Calculated properties

CuHg2GaS4 [I-4, No. 82] / Boltzmann equation in r2SCAN / wave-like tunneling fraction of the lattice thermal conductivity at 300 K from the Boltzmann transport equation with r2SCAN: 11.10 % / ratio of largest to smallest principal lattice thermal conductivity at 300 K from the phonon Boltzmann equation at the r²SCAN level: 1.02 / lattice thermal conductivity along the least conductive direction at 300 K (BTE, r2SCAN): 0.91 W/m·K / mean ratio of phonon line width to phonon frequency at 300 K (DFT-BTE, r2SCAN): 3.70 % / average κ_L at 300 K (BTE, r2SCAN): 0.92 W/m·K / isotropically averaged lattice contribution to the thermal conductivity for a crystallite size of 20 nm at 300 K (DFT, r2SCAN): 0.48 W/m·K
CsScTe2 [R-3m, No. 166], temperature: 600, bands: hse06, doping: 21 / Boltzmann transport with scattering in proportion to the density of states (r2SCAN's bands fitted to HSE06's, with spin-orbit coupling) / Seebeck coefficient α with DOS-proportional scattering at an n-type doping level of 10²¹ cm⁻³ and 600 K: -41 μV/K
LaOs2B2 (111) surface [Fddd, No. 70] / DFT-r2SCAN / work function: 2.97 eV
Tl3Sc3Te2Se4 [C2/m] / DFT-HSE06 / calculated lowest direct bandgap: 1.33 eV
half-Heusler ZrCoBi / strained cells' levels (r2SCAN, without spin-orbit coupling) / DP constant for holes: 1.4 eV
Cs2TeSe2 [Cmc2_1, No. 36] / DD-r2SCANH with spin-orbit coupling / offset of the lowest direct gap above the band gap computed with DD-r²SCANH: 0.04 eV
HfTi4Ta4W [P4/m] / DFT-r2SCAN / cell volume per atom: 17.8 A^3/atom
PbVO3 [Pnma, No. 62] / r2SCAN+U / calculated lowest direct bandgap: 1.77 eV